Simulation summary

Task: estimate the ωB97M-V/SMD//B3LYP-D4 result for the initial intermediate in aqueous-phase Si–O bond breaking by H2SO4 in the Si(OSiH3)F2–OSiH3 cluster model of SiO2 (3 further explicit waters, etchant at 1 mol/L, its parts already together, associative path; at this point: adduct).
Answer: Si-O Wiberg bond order (bond to the leaving group) 0.71, intrinsic atomic orbital charge on the central Si 1.96 e and intrinsic atomic orbital charge on the leaving O -1.02 e

Q: What does ωB97M-V/SMD//B3LYP-D4 give for the first intermediate in the aqueous cleavage of the Si-O bond of Si(CH=CH2)(OH)2-OSiH3 (a cluster model of a low-k film or a silane's monolayer) by H3PO4 (3 further explicit waters, etchant at 1 mol/L, associative path; at this point: adduct)?
A: The Si-O Wiberg bond order (bond to the leaving group) is 0.61, the intrinsic atomic orbital charge on the central Si is 1.77 e and the intrinsic atomic orbital charge on the leaving O is -1.03 e.

Task: estimate the ωB97M-V/SMD//B3LYP-D4 result for the second intermediate in the aqueous cleavage of the Si-O bond of Si(OH)2(O⁻)-OSiH3 (a cluster model of SiO2 in an alkali) by water (helped by H3PO4) (3 further explicit waters, etchant at 1 mol/L, associative path; at this point: adduct).
Answer: Si-O Wiberg bond order (bond to the leaving group) 0.49, intrinsic atomic orbital charge on the central Si 1.86 e and intrinsic atomic orbital charge on the leaving O -0.99 e

Task: estimate the ωB97M-V/SMD//B3LYP-D4 result for the second intermediate in the aqueous cleavage of the Si-O bond of Si(OH)2-O in the ring Si(OH)2O(SiH2O)3 (a cluster model of SiO2) by acid hydrolysis with H3O⁺ (3 further explicit waters, etchant at 1 mol/L, associative path; at this point: adduct).
Answer: Si-O Wiberg bond order (bond to the leaving group) 0.37, intrinsic atomic orbital charge on the central Si 1.89 e and intrinsic atomic orbital charge on the leaving O -0.84 e

Task: estimate the ωB97M-V/SMD//B3LYP-D4 result for the intermediate in the aqueous cleavage of the Si-O bond of Si(OSiH3)2F-OSiH3 (a cluster model of SiO2) by HO2⁻ (keeping its O-O bond) (3 further explicit waters, etchant at 1 mol/L, associative path; at this point: adduct).
Answer: Si-O Wiberg bond order (bond to the leaving group) 0.68, intrinsic atomic orbital charge on the central Si 1.89 e and intrinsic atomic orbital charge on the leaving O -1.02 e

Q: What does ωB97M-V/SMD//B3LYP-D4 give for the first transition state in the aqueous cleavage of the Si-O bond of Si(CH3)(OH)2-OSiH3 (a cluster model of a low-k organosilicate) by F⁻ with NH4⁺ (3 further explicit waters, etchant at 1 mol/L, its parts already together, associative path; at this point: Si-F forms)?
A: The Si-O Wiberg bond order (bond to the leaving group) is 0.65, the intrinsic atomic orbital charge on the central Si is 1.81 e, the intrinsic atomic orbital charge on the leaving O is -1.03 e and the Si-F Wiberg bond order (forming bond) is 0.20.

Q: What does ωB97M-V/SMD//B3LYP-D4 give for the second intermediate in the aqueous cleavage of the Si-O bond of SiF3-OSi(OH)3 (a cluster model of SiO2) by HF2⁻ (3 further explicit waters, etchant at 1 mol/L, associative path; at this point: adduct)?
A: The Si-O Wiberg bond order (bond to the leaving group) is 0.55, the intrinsic atomic orbital charge on the central Si is 1.98 e and the intrinsic atomic orbital charge on the leaving O is -1.04 e.

Task: estimate the ωB97M-V/SMD//B3LYP-D4 result for the third intermediate in the aqueous cleavage of the Si-O bond of SiF3-OSi(OH)3 (a cluster model of SiO2) by HF (3 further explicit waters, etchant at 1 mol/L, associative path; at this point: adduct).
Answer: Si-O Wiberg bond order (bond to the leaving group) 0.39, intrinsic atomic orbital charge on the central Si 2.01 e and intrinsic atomic orbital charge on the leaving O -0.85 e

Task: estimate the ωB97M-V/SMD//B3LYP-D4 result for the first intermediate in the aqueous cleavage of the Si-O bond of Si(CH3)(OH)2-OSiH3 (a cluster model of a low-k organosilicate) by HF with H3PO4 (3 further explicit waters, etchant at 1 mol/L, its parts already together, associative path; at this point: adduct).
Answer: Si-O Wiberg bond order (bond to the leaving group) 0.49, intrinsic atomic orbital charge on the central Si 1.81 e, intrinsic atomic orbital charge on the leaving O -0.99 e and Si-F Wiberg bond order (new bond) 0.42

Q: What does ωB97M-V/SMD//B3LYP-D4 give for the first transition state in the aqueous cleavage of the Si-O bond of Si(OSiH3)F2-OSiH3 (a cluster model of SiO2) by water (helped by H2PO4⁻) (3 further explicit waters, etchant at 1 mol/L, associative path; at this point: Si-O forms)?
A: The Si-O Wiberg bond order (bond to the leaving group) is 0.71, the intrinsic atomic orbital charge on the central Si is 2.02 e, the intrinsic atomic orbital charge on the leaving O is -1.00 e and the Si-O Wiberg bond order (forming bond) is 0.19.

Task: estimate the ωB97M-V/SMD//B3LYP-D4 result for the first transition state in the aqueous cleavage of the Si-O bond of Si(OH)3-OGe(OH)3 (a cluster model of SiGe's oxide) by F⁻ (3 further explicit waters, etchant at 1 mol/L, associative path; at this point: Si-F forms).
Answer: Si-O Wiberg bond order (bond to the leaving group) 0.70, intrinsic atomic orbital charge on the central Si 1.90 e, intrinsic atomic orbital charge on the leaving O -0.98 e and Si-F Wiberg bond order (forming bond) 0.24

Q: What does ωB97M-V/SMD//B3LYP-D4 give for the second transition state in the aqueous cleavage of the Si-O bond of SiF3-OSi(NH2)3 (a cluster model of silicon oxynitride) by OH⁻ (3 further explicit waters, etchant at 1 mol/L, associative path; at this point: 2 H transfers)?
A: The Si-O Wiberg bond order (bond to the leaving group) is 0.71, the intrinsic atomic orbital charge on the central Si is 2.02 e and the intrinsic atomic orbital charge on the leaving O is -1.03 e.

Q: What does ωB97M-V/SMD//B3LYP-D4 give for the second transition state in the aqueous cleavage of the Si-O bond of Si(OSi(OH)3)(OH)2-OSi(OH)3 (a cluster model of SiO2) by HF (3 further explicit waters, etchant at 1 mol/L, associative path; at this point: H transfer)?
A: The Si-O Wiberg bond order (bond to the leaving group) is 0.41, the intrinsic atomic orbital charge on the central Si is 1.93 e and the intrinsic atomic orbital charge on the leaving O is -0.94 e.

Q: What does ωB97M-V/SMD//B3LYP-D4 give for the first transition state in the aqueous cleavage of the Si-O bond of Si(CH3)(OH)2-OSiH3 (a cluster model of a low-k organosilicate) by HO2⁻ (keeping its O-O bond) (3 further explicit waters, etchant at 1 mol/L, associative path; at this point: Si-O forms)?
A: The Si-O Wiberg bond order (bond to the leaving group) is 0.62, the intrinsic atomic orbital charge on the central Si is 1.79 e, the intrinsic atomic orbital charge on the leaving O is -1.04 e and the Si-O Wiberg bond order (forming bond) is 0.20.

Q: What does ωB97M-V/SMD//B3LYP-D4 give for the fourth transition state in the aqueous cleavage of the Si-O bond of SiF3-OGe(OH)3 (a cluster model of SiGe's oxide) by HF (3 further explicit waters, etchant at 1 mol/L, associative path; at this point: H transfer)?
A: The Si-O Wiberg bond order (bond to the leaving group) is 0.33, the intrinsic atomic orbital charge on the central Si is 2.00 e and the intrinsic atomic orbital charge on the leaving O is -0.78 e.

Task: estimate the ωB97M-V/SMD//B3LYP-D4 result for aqueous Si(CH3)(OCH3)(CH2OC(O)(C(CH3)(=CH2)))-OCH3 (before any attack on the bond shown by the dash).
Answer: Si-O Wiberg bond order (bond to the leaving group) 0.74, intrinsic atomic orbital charge on the central Si 1.68 e, intrinsic atomic orbital charge on the leaving O -0.75 e, HOMO energy -9.888 eV and LUMO energy (may be a diffuse state) 0.735 eV